Simulation summary

4H-carborundum, Be–B defect pair (Be<sub>Si</sub>–B<sub>Si</sub>), 4H structure, charge state -1, at the silicon site coordinated by 4 carbon atoms at 1.89 to 1.90 Å
functional: r2SCAN meta-GGA
remark: such values missed their lab check
Si 2p XPS binding energy shift from the pristine host (initial-state approximation, one atom 3.9 Å away from the defect center): -0.51 eV
Si 2p XPS binding energy shift from the pristine host (initial-state approximation, one atom 4.4 Å away from the defect center): -0.44 eV